When the gas-phase reaction Pd(allyl)(hfac) → Pd(hfac) + allyl (hfac: hexafluoroacetylacetonato) is calculated with a collision-limit estimate on PBE0-D3(BJ) (remark: not checked against measurements), the maximum possible log10 k∞ at 200 °C, k∞ in s⁻¹ is -10.9, the maximum possible log10 k∞ at 300 °C, k∞ in s⁻¹ is -5.5 and the maximum possible log10 k∞ at 400 °C, k∞ in s⁻¹ is -1.6.

When the gas-phase reaction TiI4 → TiI3 + I is calculated with a collision-limit estimate on PBE0-D3(BJ) (remark: not checked against measurements), the maximum possible log10 k∞ at 200 °C, k∞ in s⁻¹ is -7.6, the maximum possible log10 k∞ at 300 °C, k∞ in s⁻¹ is -3.2 and the maximum possible log10 k∞ at 400 °C, k∞ in s⁻¹ is -0.1.

When the gas-phase reaction Pt(PF3)4 → Pt(PF3)3 + PF3 is calculated with a collision-limit estimate on ωB97M-V//PBE0-D3(BJ) (remark: not checked against measurements), the maximum possible log10 k∞ at 200 °C, k∞ in s⁻¹ is 8.5, the maximum possible log10 k∞ at 300 °C, k∞ in s⁻¹ is 10.7 and the maximum possible log10 k∞ at 400 °C, k∞ in s⁻¹ is 12.3.

When the gas-phase reaction RuCpMe(CO)2 → RuMe(CO)2 + Cp is calculated with a collision-limit estimate on r²SCAN-D4//PBE0-D3(BJ) (remark: not checked against measurements), the maximum possible log10 k∞ at 200 °C, k∞ in s⁻¹ is -22.6, the maximum possible log10 k∞ at 300 °C, k∞ in s⁻¹ is -15.0 and the maximum possible log10 k∞ at 400 °C, k∞ in s⁻¹ is -9.6.

When the gas-phase reaction BiCl2(NiPr2) → BiCl2 + NiPr2 is calculated with a collision-limit estimate on PBE0-D3(BJ) (remark: not checked against measurements), the maximum possible log10 k∞ at 200 °C, k∞ in s⁻¹ is 0.4, the maximum possible log10 k∞ at 300 °C, k∞ in s⁻¹ is 3.8 and the maximum possible log10 k∞ at 400 °C, k∞ in s⁻¹ is 6.2.

When the gas-phase reaction Ni(PMe3)3 → Ni(PMe3)2 + PMe3 is calculated with a collision-limit estimate on ωB97M(2)//PBE0-D3(BJ) (remark: not checked against measurements), the maximum possible log10 k∞ at 200 °C, k∞ in s⁻¹ is -0.5, the maximum possible log10 k∞ at 300 °C, k∞ in s⁻¹ is 2.7 and the maximum possible log10 k∞ at 400 °C, k∞ in s⁻¹ is 5.0.

We ran a collision-limit estimate on r²SCAN-D4//PBE0-D3(BJ) on the gas-phase reaction ZnH(NiPr2) → ZnH + NiPr2 (remark: not checked against measurements) and found that its maximum possible log10 k∞ at 200 °C, k∞ in s⁻¹ is -13.0, its maximum possible log10 k∞ at 300 °C, k∞ in s⁻¹ is -7.6 and its maximum possible log10 k∞ at 400 °C, k∞ in s⁻¹ is -3.8.

We ran a collision-limit estimate on CCSD(T)//PBE0-D3(BJ) on the gas-phase reaction Ta(NtBu)(OH)3 → Ta(NtBu)(OH)2 + OH (remark: not checked against measurements) and found that its maximum possible log10 k∞ at 200 °C, k∞ in s⁻¹ is -37.8, its maximum possible log10 k∞ at 300 °C, k∞ in s⁻¹ is -27.8 and its maximum possible log10 k∞ at 400 °C, k∞ in s⁻¹ is -20.8.